Relaxed structures from a DFT study of the gas-phase protolysis SiH3N(CH3)2 + CH3SH → SiH2(N(CH3)2)(SCH3) + H2

They can include metastable forms and fragments. Learned potentials proposed many of the starting structures.

A free molecule (3 C, 11 H, 1 N, 1 S and 1 Si atoms, singlet), relaxed in ωB97X-D3(BJ):
17
pbc="F F F"
C -0.576 2.269 -0.844
H 0.145 1.596 -1.329
H -1.596 1.992 -1.145
H -0.377 3.297 -1.176
S -0.392 2.223 0.96
Si -0.848 0.163 1.241
H -0.709 -0.02 2.707
H -2.228 -0.114 0.766
N 0.169 -0.91 0.383
C 1.591 -0.945 0.671
H 1.959 -1.986 0.707
H 1.797 -0.48 1.647
H 2.183 -0.401 -0.09
C -0.202 -1.538 -0.868
H -1.288 -1.465 -1.028
H 0.067 -2.611 -0.865
H 0.304 -1.071 -1.736
